Calculated properties

Task: estimate the AM05 result for Pd7In (I4/mmm).
Answer: E<sub>form</sub> -0.23 eV per atom